Calculated properties

Calculations on Ba6RhN2Br3 [C2/m, #12] with r2SCAN+rVV10 yield an energy of formation of -1.4 eV per atom.
Calculations on HgBiAs [P3m1, #156] with r2SCAN+rVV10 yield an energy of formation of 0.1 eV per atom.
With r2SCAN+rVV10, we obtain for C8H9N3S [P2_1, #4] an energy of formation of 0.0 eV per atom.
Calculations on NbVW2 [F-43m] with DFT-r2SCAN yield an energy of formation of -0.1 eV per atom.
Calculations on Sr4ZnAl [P4/mmm, #123] with DFT-r2SCAN yield an energy of formation of -0.1 eV per atom.
Calculations on Pt2Ga [Pnma] with DFT-r2SCAN yield an energy of formation of -0.6 eV per atom.
Calculations on MnFe(BO3)2 [P-1, #2] with r2SCAN+U yield an energy of formation of -2.3 eV per atom.
Calculations on K2Mg(NH2)4 [P2_1/c, #14] with DFT-r2SCAN yield an energy of formation of -0.5 eV per atom.